DFT results

When the Al_Hf defect in a Mo(110)/monoclinic HfO<sub>2</sub>(010)/Mo(110) capacitor (O excess of 5.6 nm⁻²) (N = 9.4×10¹³ cm⁻², m-HfO<sub>2</sub> site coordinated to 7 O, 5.4 Å from the electrode's outermost plane at interface 1) is calculated with HSE06 (remark: one site in one model; a hybrid's energy for a metal is a doubtful reference; not checked against measurements), the E<sub>form</sub> at the electrode's E<sub>F</sub>, chemical potentials from fcc Al and hcp Hf is 2.63 eV.
We ran LAK on a Ti vacancy in a stack of amorphous SiO2 between TiN(001) electrodes with 1.7 more O per nm² (in the interfacial atomic layer of the electrode at interface 1, 5 N nearest neighbours, areal density 8.6×10¹³ cm⁻²) (remark: one site in one model; not checked against measurements) and found that its formation energy at the electrode's Fermi level (against hcp Ti) is 3.11 eV.
When vacant O site in a stack of non-crystalline HfO<sub>2</sub> between TiN(111) contacts with 5.2×10¹⁴ more O atoms per cm² (1.3 Å from the outermost atomic plane of the electrode at interface 1, coordinated by 1 Hf and 3 Ti, 8.6×10¹³ cm⁻²) is calculated with GGA-PBEsol (remark: one site in one model; the defect moves or rebonds away from this site; not checked against measurements), the ΔE<sub>f</sub> at the gate-electrode Fermi level, O<sub>2</sub> molecules as reference is 5.62 eV, the ΔE<sub>scav</sub> for O from this site to an interstitial position in the bulk-like part of the electrode (< 0 favourable) is 6.73 eV, the ΔE(O at this site + existing V_N in electrode → O on the N site), negative if downhill is 1.10 eV and the ΔE for O transfer from this site to the nearest interface (negative = exothermic) is 0.35 eV.
We ran HSE06 on interstitial O in a stack of orthorhombic Hf0.5Zr0.5O2 between TiN(111) electrodes (6.7 Å from the electrode's outer plane at interface 1, in the orthorhombic Hf0.5Zr0.5O2, 6.3×10¹³ per cm²) (remark: one site in one model; the defect moves or rebonds away from this site; includes a wider rearrangement of the stack; run without spin; only one void was searched; not checked against measurements) and found that its ΔE<sub>f</sub> at the gate-electrode Fermi level, O<sub>2</sub> molecules as reference is -5.75 eV.
When interstitial H in a Ti<sub>3</sub>AlC(001)/a-HfO<sub>2</sub>/Ti<sub>3</sub>AlC(001) stack (located in the electrode at a distance of 4.0 Å from interface #1, areal concentration 7.2×10¹³ cm⁻²) is calculated with LAK (remark: one site in one model; not checked against measurements), the ΔE<sub>f</sub> at the gate-electrode Fermi level, H<sub>2</sub> molecules as reference is 0.09 eV.
When interstitial H in a stack of monoclinic HfO2(010) between W(110) electrodes (3.8 Å inside the electrode from interface 1, 9.4×10¹³ per cm²) is calculated with LAK (remark: one site in one model; not checked against measurements), the ΔE<sub>f</sub> at the gate-electrode Fermi level, H<sub>2</sub> molecules as reference is 0.97 eV.
We ran LAK on O interstitial in an amorphous Al<sub>2</sub>O<sub>3</sub> stack between TiN(001) electrodes with 5.2 nm⁻² excess O (d = 1.7 Å from the electrode's outermost plane, interface 1, 8.6×10¹³ cm^-2) (remark: one site in one model; the defect moves or rebonds away from this site; includes another atom's leaving its site; includes a wider rearrangement of the stack; not checked against measurements) and found that its ΔE<sub>f</sub> at the gate-electrode Fermi level, O<sub>2</sub> molecules as reference is -2.60 eV.
When interstitial H in a TiN(001)/a-Ta<sub>2</sub>O<sub>5</sub>/TiN(001) stack (d = 1.1 Å from the electrode's outermost plane, interface 1, 8.6×10¹³ cm^-2) is calculated with r²SCAN (remark: one site in one model; not checked against measurements), the ΔE<sub>f</sub> at the gate-electrode Fermi level, H<sub>2</sub> molecules as reference is 0.46 eV.
We ran LAK on interstitial H in a stack of amorphous HfO2 and amorphous SiO2 between TiN(001) electrodes with 1.7 more O per nm² (1.0 Å from the electrode's outer plane at interface 1 (with the amorphous HfO2), 8.6×10¹³ per cm²) (remark: one site in one model; not checked against measurements) and found that its ΔE<sub>f</sub> at the gate-electrode Fermi level, H<sub>2</sub> molecules as reference is 0.51 eV.
We ran HSE06 on interstitial H in a W(001)/orthorhombic Hf<sub>0.5</sub>Zr<sub>0.5</sub>O<sub>2</sub>/W(001) stack (8.1 Å from the electrode's outer plane at interface 1, in the orthorhombic Hf0.5Zr0.5O2, 7.5×10¹³ per cm²) (remark: one site in one model; only one void was searched; not checked against measurements) and found that its ΔE<sub>f</sub> at the gate-electrode Fermi level, H<sub>2</sub> molecules as reference is 0.66 eV.
When a Mo vacancy in a stack of amorphous Al2O3 between Mo(110) electrodes with 6.2 more O per nm² (4.4 angstrom beneath interface no. 1 within the electrode, bonding partners 14 Mo, 8.9×10¹³ per square centimetre) is calculated with GGA-PBEsol (remark: one site in one model; not checked against measurements), the formation energy at the electrode's Fermi level (against bcc Mo) is 3.02 eV.
When N_O in an amorphous-SiO<sub>2</sub> stack between W(110) electrodes carrying 1.8×10¹⁴ additional O per cm² (in a-SiO<sub>2</sub>, 9.2 Å from the outermost atomic plane of the electrode at interface 1, coordinated by 2 Si, 8.8×10¹³ cm⁻²) is calculated with HSE06 (remark: one site in one model; a lone defect's would differ; not checked against measurements), the ΔE<sub>f</sub> at the gate-electrode Fermi level, N<sub>2</sub> and O<sub>2</sub> molecules as references is 4.57 eV.
We ran LAK on interstitial chlorine in an m-ZrO<sub>2</sub>(010) stack contacted on both sides by TiN(001) electrodes, with an O excess of 5.5 nm⁻² (d = 2.3 Å from the electrode's outermost plane, interface 1, 9.2×10¹³ cm^-2) (remark: one site in one model; not checked against measurements) and found that its ΔE<sub>f</sub> at the gate-electrode Fermi level, Cl<sub>2</sub> molecules as reference is 0.53 eV.
We ran GGA-PBEsol on Ru on Hf's site in a stack of amorphous HfO2 between Ru(0001) electrodes (2.1 Å from the outermost atomic plane of the electrode at interface 1, coordinated by 5 O and 3 Ru, 10.5×10¹³ cm⁻²) (remark: one site in one model; includes another atom's leaving its site; includes a wider rearrangement of the stack; not checked against measurements) and found that its formation energy at the electrode's Fermi level (against hcp Ru and hcp Hf) is 6.13 eV.
We ran r²SCAN on La on Si's site in a stack of amorphous SiO<sub>2</sub> between Ru(0001) electrodes with 1.1 more O per nm² (in a-SiO<sub>2</sub>, 9.6 Å from the outermost atomic plane of the electrode at interface 1, coordinated by 4 O, 10.5×10¹³ cm⁻²) (remark: one site in one model; a lone defect's would differ; not checked against measurements) and found that its formation energy at the electrode's Fermi level (against double hcp La and Si) is 1.62 eV.
When oxygen vacancy in Pt(111)/amorphous HfO<sub>2</sub>/Pt(111) capacitor stack (2.1 Å from the outermost atomic plane of the electrode at interface 2, coordinated by 2 Hf and 1 Pt, 9.9×10¹³ cm⁻²) is calculated with r²SCAN (remark: one site in one model; not checked against measurements), the ΔE<sub>f</sub> at the gate-electrode Fermi level, O<sub>2</sub> molecules as reference is 1.83 eV, the ΔE<sub>scav</sub> for O from this site to an interstitial position in the bulk-like part of the electrode (< 0 favourable) is 2.84 eV and the ΔE for O transfer from this site to the nearest interface (negative = exothermic) is 0.28 eV.
When H_O in an amorphous-Al<sub>2</sub>O<sub>3</sub> stack between W(110) electrodes carrying 6.2×10¹⁴ additional O per cm² (1.5 Å from the outermost atomic plane of the electrode at interface 1, coordinated by 1 Al and 3 W, 8.8×10¹³ cm⁻²) is calculated with GGA-PBEsol (remark: one site in one model; the defect moves or rebonds away from this site; not checked against measurements), the ΔE<sub>f</sub> at the gate-electrode Fermi level, H<sub>2</sub> and O<sub>2</sub> molecules as references is 3.72 eV.
We ran HSE06 on Cl in place of O in the a-HfO<sub>2</sub> stack between TaN(001) electrodes (2.0 Å from the outermost atomic plane of the electrode at interface 1, coordinated by 3 Hf and 1 Ta, 8.0×10¹³ cm⁻²) (remark: one site in one model; not checked against measurements) and found that its ΔE<sub>f</sub> at the gate-electrode Fermi level, Cl<sub>2</sub> and O<sub>2</sub> molecules as references is 4.31 eV.
We ran LAK on V_N in a TaN(001)/a-Al<sub>2</sub>O<sub>3</sub>/TaN(001) stack (outermost electrode layer at interface 1, site coordinated by 1 Al + 5 Ta, 8.0×10¹³ cm⁻²) (remark: one site in one model; includes a wider rearrangement of the stack; not checked against measurements) and found that its ΔE<sub>f</sub> at the gate-electrode Fermi level, N<sub>2</sub> molecules as reference is 2.42 eV.
When interstitial O in the stack Mo(110)/amorphous SiO<sub>2</sub>/Mo(110), with 1.8 additional O/nm² (z = 7.6 Å from the electrode's outer plane, interface 1, within a-SiO<sub>2</sub>, 8.9×10¹³ cm⁻²) is calculated with LAK (remark: one site in one model; the defect moves or rebonds away from this site; includes another atom's leaving its site; includes a wider rearrangement of the stack; a lone defect's would differ; only one void was searched; not checked against measurements), the ΔE<sub>f</sub> at the gate-electrode Fermi level, O<sub>2</sub> molecules as reference is -3.96 eV.